gas-phase reaction CH3NCH2 → CH2N + CH3 | ωB97M-V//PBE0-D3(BJ) | reaction enthalpy at 298 K 305.1 kJ/mol
adsorbate-free Ru(0001) against model SiOCH (methylated a-SiO2, 2.8 Si-bound CH3 and 1.4 OH per square nanometre), initial uptake of (1-ethyl-1,4-cyclohexadiene)(ethylbenzene)ruthenium after the inhibitor acetic acid (100 Pa; a layer with a one-molecule gap in each cell wherever it stays, which leaves SiOCH with none), at 10 Pa precursor | transition-state theory on rev-vdW-DF2//r2SCAN+rVV10 (no better than guessing on published processes) (remark: this method missed its lab check on sticking probabilities; first steps on ideal surfaces, not a film's selectivity; one patch of a glass that a learned potential made; the limits are for a further step that takes 1 s or no time; the slab may have a lower form; this approach missed its lab check on selectivity; uptake on Ru(0001) is rough; uptake on SiOCH may be too low) | lower limit of log10 of the uptake rate on Ru(0001) over that on SiOCH (150 °C) -17.5 | lower limit of log10 of the uptake rate on Ru(0001) over that on SiOCH (250 °C) -13.7 | lower limit of log10 of the uptake rate on Ru(0001) over that on SiOCH (350 °C) -11.2 | upper limit of log10 of the uptake rate on Ru(0001) over that on SiOCH (150 °C) -15.0 | upper limit of log10 of the uptake rate on Ru(0001) over that on SiOCH (250 °C) -9.1 | upper limit of log10 of the uptake rate on Ru(0001) over that on SiOCH (350 °C) -5.8
a-In–Ga–Zn–O with cation ratio In:Ga:Zn = 1:1:2, In atom (with a share of the trapped electrons; neighbours O at 2.10, 2.15, 2.19 and 2.31 Å; nearest metal In at 2.80 Å; 2.64 Å from the defect) at interstitial H (charge -1; as a hydroxyl; nearest metals Ga at 2.4 Å, In at 2.6 Å, Zn at 2.9 Å, Ga at 3.1 Å and Ga at 3.3 Å) | r2SCAN (remark: such values missed their lab check, which had only other elements; a learned potential made the glass; metals trap two of the electrons, and in HSE06 such forms are almost never as stable as charge +1; includes a lasting rearrangement of the glass) | quadrupole coupling C_Q of ¹¹⁵In -187 MHz | field-gradient asymmetry η 0.85
cyclo[CCCHCHCH] adsorbed on Si-terminated C49-TiSi2(021) (axes a < c < b) | r2SCAN+rVV10//rev-vdW-DF2 (remark: the same calculation in rev-vdW-DF2 missed its lab check) | formation energy (against CH4(g) and H2(g)) 6.23 eV
hydroxyl-terminated α-Al2O3(0001) at a bridging OH coverage of 15.3 nm⁻², Hf atom (in C12H30HfN3; bonded to 3 N, and to 3 O of the surface) of the adsorbed product of the step O-H* + Hf(NEt2)4 → O-Hf(NEt2)3* + HNEt2, adsorption density 0.73 nm⁻² | PBEsol ΔSCF on r2SCAN+rVV10 geometries (remark: its lab check passed, but had no case like this; its calibration, in a metal, may not carry over; the product may have lower forms; less sure for a transition metal in a compound) | core-level Hf 4f7/2 binding energy (from the vacuum level of the adsorbate-free surface, calibrated to one measured line) 19.15 eV
Al adatom on free-standing single-layer 1H-MoS2 under 2% biaxial tensile strain, with one S vacancy in the top face and one in the bottom face as close as possible | rev-vdW-DF2 on r2SCAN+rVV10 geometries (remark: not checked against measurements) | barrier to pass through the sheet from its deepest site 1.88 eV
a-In–Ga–Zn–O with cation ratio In:Ga:Zn = 10:1:1, O atom (bonded to 4 In; 2.89 Å from the defect) at an O vacancy holding one H (charge -1; as H on metal; the missing O was bonded to 4 In; nearest metals In at 2.2 Å, In at 2.2 Å, In at 2.2 Å, In at 2.3 Å and In at 3.6 Å) | HSE06 on r2SCAN geometries (remark: such values missed their lab check; a learned potential made the glass; it may ionize in a larger cell; metals trap two of the electrons, and in HSE06 such forms are almost never as stable as charge +1) | quadrupole coupling C_Q of ¹⁷O -1.83 MHz
Au (space group Fm-3m), r2SCAN structure | LAK | mean Fermi velocity 15.0 ×10⁵ m/s
formation of [MoOF4(HF)] and H2O from [MoOF4(H2O)] and HF in aqueous solution | LC-ωPBE-D3(BJ)/SMD//B3LYP-D4 with no outer waters (remark: not checked against measurements, and ωB97M-V/SMD's mean absolute error on binding constants is 8.1 log units) | log10 of the equilibrium constant at 25 °C -6.8
α-cristobalite SiO2(101) with 4.9 Q³ silanols/nm², O atom (in ClH2OSi; bonded to H and Si; accepting an H bond from O, donating an H bond to O) of the adsorbed product of the step O-SiHCl2* + H2O → O-SiHCl(OH)* + HCl (earlier: SiHCl3 binds at O-H and loses Cl as HCl), adsorption density 0.61 nm⁻² | HSE06 ΔSCF on r2SCAN+rVV10 geometries (remark: not checked against measurements; the product may have lower forms) | core-level O 1s binding-energy shift (relative to O bonded to 2 H in gaseous H2O) -1.45 eV
gaseous Al(iBu)Cl2, name: dichloro(isobutyl)aluminium | CCSD(T)//ωB97X-D3(BJ) | vertical ionization energy 10.32 eV | adiabatic ionization energy 9.35 eV
amorphous InGaZnO4, O atom (bonded to 1 In and 2 Zn; to 1 In and 3 Zn without the defect; 3.26 Å from the defect) at interstitial H (charge +1; as a hydroxyl; nearest metals In at 2.4 Å, In at 2.7 Å, Zn at 2.8 Å, Ga at 2.8 Å and In at 2.9 Å) | r2SCAN (remark: such values missed their lab check; a learned potential made the glass) | quadrupole coupling C_Q of ¹⁷O 4.65 MHz | field-gradient asymmetry η 0.31
hydroxylated rutile SnO2(110), with 4.7 terminal OH and 4.7 bridging OH per nm², after replacing 9.3 OH per nm² by Cl, reaction OH(surface) + 1/2 Cl2(g) → Cl(surface) + 1/2 O2(g) + 1/2 H2(g), simulation cell with a 1.29 nm² cross-section parallel to the surface | r2SCAN+rVV10 (remark: not checked against measurements; sensitive to the slab's thickness) | mean reaction energy (from zero up to this coverage) 1.56 eV
reaction Ti(N(CH3)2)4(g) + Al(CH3)3(g) → TiAl(s) + 4 HCN(g) + 1/2 H2(g) + 7 CH4(g) | ωB97M-V with measured sublimation enthalpies and rev-vdW-DF2's formation energy of the solid (remark: this method missed its lab check) | reaction enthalpy at 298 K 2.24 eV
TaSi2 (space group P6_222, hexagonal), Ni solute, rich limits from the elemental reference phases or the onset of spontaneous vacancy formation, neglecting secondary compound phases | r2SCAN (remark: this method missed its lab check) | equilibrium activation energy of diffusion by Si vacancies, from its most stable site (Ta-rich) 2.46 eV | equilibrium activation energy of diffusion by Si vacancies, from its most stable site (Si-rich) 3.15 eV
gaseous MoMeF5, name: pentafluoro(methyl)molybdenum | ωB97M-V//ωB97X-D3(BJ) (remark: not checked against measurements) | vertical ionization energy 11.95 eV | adiabatic ionization energy (the cation is rearranged) 8.35 eV | vertical electron affinity 3.06 eV | adiabatic electron affinity 3.68 eV | anion vertical detachment energy 4.27 eV
a free-standing (100) film of 10 cation layers cut from tetragonal (P42/nmc) Hf0.5Zr0.5O2, indexed on a 3.6 × 3.6 × 5.2 Å cell, Hf and Zr in alternate planes, bare | r2SCAN+rVV10 (remark: not checked against measurements) | energy of the crystal that it was cut from relative to the bulk monoclinic (P21/c) phase 94.5 meV per cation
Co (0001), bare, aniline adsorbed, cell footprint 0.84 nm² | rev-vdW-DF2//r2SCAN+rVV10 (remark: this method missed its lab check on desorption) | molecular adsorption energy (negative if bound) -1.81 eV
porous organosilicate glass (SiCOH) with two methyl groups to three Si (modelled as Si27C18O45H54), one triplet O2 molecule, at one cell's bottleneck, centred 2.79 Å from the nearest atom of the undisturbed glass, closest contact O to H 2.81 Å | r2SCAN on r2SCAN+rVV10 geometries (remark: not checked against measurements; the glass is a bond-switching model; the search can miss sites where the gas takes an electron or reacts; the top is approximate, as no saddle converged) | barrier to permeation (highest point of the easiest path through the glass, relative to the free gas) -0.04 eV | barrier to diffusion (highest point of the easiest path through the glass, relative to the lowest site) 0.05 eV
CF2 adsorbed on AlN(0001) with NH2 on 3/4 of the top Al atoms and NH3 on the remaining 1/4, coverage 1.00 per nm², reacted: CHF2 (with H from the surface, on N) | ωB97M-V//r2SCAN+rVV10 (remark: not checked against measurements; the slab has an unscreened polarization field; other products may be lower) | reactive adsorption energy from the gas (negative if exothermic) -2.66 eV
*CH3C(CH2)CHC(CH3)CH2O → *CH3C(CH)CHC(CH3)CH2O + *H over Ru(10-11) | harmonic transition-state theory on rev-vdW-DF2 (remark: this method missed its lab check on barriers) | log10 of the forward rate constant in s⁻¹ (200 °C) 9.2 | log10 of the forward rate constant in s⁻¹ (300 °C) 9.8 | log10 of the forward rate constant in s⁻¹ (400 °C) 10.2 | log10 of the backward rate constant in s⁻¹ (300 °C, per site at unit coverages) 4.3
interstitial oxygen in amorphous gallium zinc oxide (Ga:Zn = 1:1), charge -1, with O bonded to Zn at 1.89 Å, Ga at 1.91 Å, Zn at 2.25 Å | r2SCAN (remark: a learned potential made the glass) | Bader charge of that O -0.93 e
O2 adsorbate on an unpassivated Si0.5Ge0.5(100) substrate, p(2×2) buckled-dimer reconstruction, coverage 0.82 per nm², reacted: split into O (on Si) and O (on Ge and Si), 1 O-O bond opened | RPBE-D3//r2SCAN+rVV10 (remark: the same calculation in r2SCAN+rVV10 missed its lab check; one random arrangement of the alloy; other products may be lower) | reactive adsorption energy from the gas (negative if exothermic) -6.28 eV
an adatom of H on free-standing monolayer 1T-SnSe2 | r2SCAN+rVV10+SOC (remark: a shallow level, mostly set by the cell's size; depends on the cell's size; such values missed their lab check) | transition level above valence band (+1/0) 0.75 eV | transition level below conduction band (+1/0) 0.33 eV | transition level relative to the vacuum level (+1/0) -5.55 eV
HBr adsorbed on bare Ni(111), coverage 1.20 per nm², intact | r2SCAN+rVV10 (remark: this method missed its lab check; at best metastable, as a reacted form is lower in r2SCAN+rVV10) | adsorption energy (negative if bound) -0.41 eV
O2_i molecule in a-In-Ga-Zn-O at an In:Ga:Zn atomic ratio of 2:3:1, charge -2, as a peroxide ion, with O bonded to Ga at 2.10 Å, Ga at 2.11 Å, and O bonded to Ga at 2.07 Å, Ga at 2.15 Å, Ga at 2.26 Å | r2SCAN (remark: a learned potential made the glass) | O-O bond length 1.454 Å | highest harmonic wavenumber of the defect's atoms, with the host held 932 cm-1 | mean Bader charge of that O -0.73 e
O adlayer on the Si-terminated Mo3Si(110) surface, 1.35 nm² of surface per periodic cell | rev-vdW-DF2 (remark: the surface itself rearranges; lies above a mixture of thinner and denser layers in rev-vdW-DF2) | work function (17.7 per nm²) 5.92 eV | mean Bader charge per adsorbate (17.7 per nm²) -1.35 e
single N dopant replacing a host atom 3.1 Å under the W(100) surface, N moves off-site on relaxation | rev-vdW-DF2 (remark: this method missed its lab check on pure metals) | substitution energy (N taken from gaseous NH3 minus 3/2 H2, W returned to solid W) 2.72 eV | segregation energy (from the like site 4.6 Å deep, negative if this site is favored) -0.05 eV
aqueous cleavage of the Si-O bond of Si(OH)2F-OSi(OH)3 (a cluster model of SiO2) by water (helped by NH4⁺), 3 additional explicit water molecules, 1 M etchant, associative mechanism | LC-ωPBE-D3(BJ)/SMD//B3LYP-D4 (remark: this method missed its lab check) | Gibbs energy barrier at 25 °C (largest rise from the reactants or any minimum reached first) 57.6 kJ/mol | log10 of the Eyring rate per bond in s⁻¹ (25 °C, 1 mol/L of etchant) 2.7
Cu (111), bare, reaction HfCp2Cl2 → Hf(C5H5)2Cl* + Cl* (HfCp2Cl2 = dichlorobis(cyclopentadienyl)hafnium) at a full inhibitor layer of aniline (bound by aniline → C6H6N* + ½ H2; 5.4 per nm²), less one molecule per cell,, cell footprint 1.48 nm² | rev-vdW-DF2//r2SCAN+rVV10 (remark: not checked against measurements; a product has no bond to the surface, and might desorb; a surface atom is drawn up, over an unknown barrier) | reaction energy (from the separated reactants to the adsorbed products) 1.69 eV
clean (-111) surface of monoclinic HfO2, one impact of a neutral 15 eV Ar atom, incident along the normal, on a line that passes 0.80 Å from O 1.2 Å below the top and 1.59 Å from Hf 1.2 Å below the top, slab at 0 K, at the moment of the greatest force on the projectile | r2SCAN+rVV10 on r2SCAN geometries (remark: not checked against measurements; one trajectory, not a mean) | potential energy (relative to the slab at rest and the projectile far away) 8.69 eV
interstitially dissolved H in the subsurface region of RhAl(110) terminated by Al and Rh, 1.3 H nm⁻², minimum-energy site for 2.15 Å ≤ depth ≤ 4.3 Å | RPBE on rescaled rev-vdW-DF2 geometries (remark: the same calculation in rev-vdW-DF2 missed its lab check on pure metals) | absorption energy (H taken from gaseous ½ H2, negative if exothermic) 1.20 eV | energy relative to H on the surface 1.51 eV